r2SCAN run on Zn2HgCdS4 in R3m, neutral point defect S_Hg, cell size N_atoms = 32 finished: calculated largest E_g near the Fermi energy = 1.027 eV, calculated energy separation between the highest filled and lowest empty states = 1.027 eV
PBE run on Zn5CdS5Se in P3m1, neutral point defect V_S (site 5 of 5), cell size N_atoms = 36 finished: calculated largest E_g near the Fermi energy = 1.761 eV, calculated energy separation between the highest filled and lowest empty states = 1.761 eV